DFT results

1. N_O accompanied by added H near the interface of an a-SiO2 layer on a-InGaZnO4 (model #2), depth in a-SiO2 = 1.8 Å, relative to interface 1: HISS (remark: one site in one model; the passivant doesn't stay bonded at the defect; the same calculation in HSE06 missed its lab check) Fermi level above the amorphous InGaZnO4 VBM at which charge states +3 and +2 have equal formation energy 1.07 eV, Fermi level above the amorphous InGaZnO4 VBM at which charge states +2 and 0 have equal formation energy 1.25 eV
2. reaction Mo((CH3)3CN)(NH2)* → Mo((CH3)3CN)* + NH2* on Mo/N-terminated β-Mo2N(001): RPBE//rev-vdW-DF2 (remark: this method puts whole depositions too far uphill; the program warned about an electronic state) reaction energy at infinite separation of the adsorbed species 1.15 eV
3. isolated slab with 6 metal-atom layers built from bulk ferroelectric Pca21 HfO2 in the (001) orientation, polar axis ∥ c, H2O coverage of 3 per 26 Å² cell on each face, face signs from as-cut P: r2SCAN+rVV10 (remark: not checked against measurements; the film left that phase as it relaxed, and what it became depends on the search) ECN of cation layer 1 from the P+ surface 6.8, ECN of cation layer 2 from the P+ surface 6.8, ECN of cation layer 3 from the P+ surface 6.8, ECN of cation layer 4 from the P+ surface 6.8, ECN of cation layer 5 from the P+ surface 6.8, ECN of cation layer 6 from the P+ surface 6.8
4. Ge-substituted wurtzite Al0.67Sc0.33N (cation-site fraction 18.8%) with compensating cation vacancies (cation-site fraction 6.25%), 0 GPa, Al20Sc16Ge9N48 quasirandom supercell, single configuration: LDA ε⊥(0) relative to c at fixed strain 10.63, clamped static relative permittivity along the c axis 16.45
5. gas-phase reaction VCl4 + NH3 → VCl3(NH2) + HCl: CCSD(T)//PBE0-D3(BJ) (remark: not checked against measurements) enthalpy of reaction at 298 K 21.4 kJ mol⁻¹
6. decomposition of adsorbed CH3CH2CH2 to adsorbed CH3CHCH2 and adsorbed H on the nitrogen-terminated (10-11) face of ε-TaN: harmonic transition-state theory on RPBE//rev-vdW-DF2 log10(k1/s⁻¹), forward step, T = 200 °C 11.2, log10(k1/s⁻¹), forward step, T = 300 °C 11.5, log10(k1/s⁻¹), forward step, T = 400 °C 11.8, log10 of the site-normalized backward rate constant in s⁻¹ at unit coverages, 300 °C 6.6
7. tetragonal Ni2ScSi2 in I4/mmm, after r2SCAN structural relaxation: HSE06 + Boltzmann transport with a constant mean free path (remark: not checked against measurements) three-axis-averaged transverse orbital Δρ/ρ(0) at Bℓ = 100 T nm (ℓ the mean free path) 0.71 %, three-axis-averaged transverse orbital Δρ/ρ(0) at Bℓ = 1000 T nm (ℓ the mean free path) 23 %, longitudinal orbital MR (three-axis average, field × mean free path = 100 T nm) 0.36 %, longitudinal orbital MR (three-axis average, field × mean free path = 1000 T nm) 12 %
8. single Sr atom on freestanding monolayer h-BN with a divacancy, at its final position after adsorption: r2SCAN+rVV10 net atomic charge of Sr from Bader analysis 1.51 e, μ_Sr (Hirshfeld) 0.00 μ_B, total magnetic moment 0 μ_B, closest Sr–N distance 2.27 Å, closest Sr–B distance 2.93 Å
9. two-atom system of uncharged Fe and I in free space, lowest state identified, spin-unrestricted SCF: scalar-relativistic r2SCAN 2M_S at R = 0.3 Å 1, 2M_S at R = 0.35 Å 5, 2M_S at R = 0.4 Å 1, 2M_S at R = 0.45 Å 1, 2M_S at R = 0.5 Å 1, 2M_S at R = 0.6 Å 1
10. amorphous SiO2 with 4.1 OH per nm², reaction O-H* + HfCl4 → O-HfCl3* + HCl at a full inhibitor layer of 1,2,4-triazole (bound by triazole + OH* → C2H2N3* + H2O; 3.4 per nm²), less one molecule per cell,, 1.45 nm² cell, gas at 10 Pa: transition-state theory on ωB97M-V//r2SCAN+rVV10 (remark: not checked against measurements; one patch of a glass that a learned potential made; the slab has a lower form; with estimated vibrations) Arrhenius activation energy for reaction from the adsorbed state (250 °C) 0.82 eV, lg(k/s⁻¹) for the reaction starting from the adsorbed state, 250 °C 5.2, log10 of the reverse rate constant in s⁻¹ at 250 °C 5.5, Arrhenius activation energy for product desorption into the gas phase at 250 °C 0.34 eV, log10 k in s⁻¹ for the product desorption step at 250 °C 12.3, log10 of the reaction probability per impingement at T = 250 °C 0.0
11. Cu in Fm-3m, cleavage through a sheet of Au on Cu sites in the (111) plane, 4.52 Au per nm² or 1 per 4 primitive cells of the plane, neutral cell, cut between atomic planes 2.06 Å apart, with Au on the relaxed surface after cleaving: r²SCAN electron work function (of the face with Au) 5.0 eV
12. tetragonal Al3Ti in I4/mmm, randomly distributed substitutional Al on Ti sites, D0₂₂ structure, 12.0 defects per 100 lattice sites, i.e. 48% of the Ti sublattice: r2SCAN on PBEsol geometries (remark: a cell changed shape, which a film might not allow) estimated relative weight of Ti states in the Fermi-level PDOS 66 %, estimated relative weight of Al states in the Fermi-level PDOS 34 %